First-principles data

Q: What does HSE06 with spin-orbit coupling give for Tl₂HgSnS₄ [I-42m, #121]?
A: The HSE06 single-axis weight of the spin polarisation at the bottom of the conduction band is 50 %, the CB-edge spin splitting Δ_c from HSE06 is 1 meV, the HSE06 band gap including spin-orbit coupling is 1.43 eV, the HSE06 spin-splitting energy ΔE at the VBM is 0.000 meV, the Rashba parameter at the conduction band minimum (HSE06) is 0.08 eV Å and the Rashba parameter at the valence band maximum (HSE06) is 0.04 eV Å.

Q: What does HSE06 with spin-orbit coupling give for NaBi₃O₄I₂ [Amm2, #38]?
A: The HSE06 single-axis weight of the spin polarisation at the bottom of the conduction band is 64 %, the CB-edge spin splitting Δ_c from HSE06 is 377 meV, the HSE06 band gap including spin-orbit coupling is 2.02 eV, the HSE06 spin-splitting energy ΔE at the VBM is 8 meV, the Rashba parameter at the conduction band minimum (HSE06) is 2.11 eV Å and the overall proportion of CBM spin polarization along one axis from HSE06 is 55 %.

Task: estimate the HSE06 with spin-orbit coupling result for AgHgGaTe₃ [C222₁, #20].
Answer: HSE06 single-axis weight of the spin polarisation at the bottom of the conduction band 72 %, CB-edge spin splitting Δ_c from HSE06 0.000 meV, HSE06 band gap including spin-orbit coupling 0.66 eV, proportion of spin along one axis at the top of the valence band (HSE06 functional) 53 %, HSE06 spin-splitting energy ΔE at the VBM 0.000 meV and spin-orbit split-off energy Δ_SO (HSE06) 0.861 eV

Q: What does HSE06 with spin-orbit coupling give for Cs₄SnSbF₃ [P3m1, #156]?
A: The HSE06 single-axis weight of the spin polarisation at the bottom of the conduction band is 50 %, the CB-edge spin splitting Δ_c from HSE06 is 2 meV, the HSE06 band gap including spin-orbit coupling is 1.41 eV, the HSE06 spin-splitting energy ΔE at the VBM is 0.000 meV, the spin-orbit split-off energy Δ_SO (HSE06) is 0.660 eV and the Rashba parameter at the conduction band minimum (HSE06) is 0.25 eV Å.

Task: estimate the HSE06 with spin-orbit coupling result for KCu₄AsS₄ [P2₁, #4].
Answer: HSE06 single-axis weight of the spin polarisation at the bottom of the conduction band 60 %, CB-edge spin splitting Δ_c from HSE06 3 meV, HSE06 band gap including spin-orbit coupling 2.23 eV, proportion of spin along one axis at the top of the valence band (HSE06 functional) 100 %, HSE06 spin-splitting energy ΔE at the VBM 27 meV and Rashba parameter at the conduction band minimum (HSE06) 0.08 eV Å

Q: What does HSE06 with spin-orbit coupling give for Ag₂SnTeI₂ [R3m, #160]?
A: The HSE06 single-axis weight of the spin polarisation at the bottom of the conduction band is 50 %, the CB-edge spin splitting Δ_c from HSE06 is 59 meV, the HSE06 band gap including spin-orbit coupling is 1.18 eV, the HSE06 spin-splitting energy ΔE at the VBM is 208 meV, the Rashba parameter at the conduction band minimum (HSE06) is 1.07 eV Å and the overall proportion of CBM spin polarization along one axis from HSE06 is 50 %.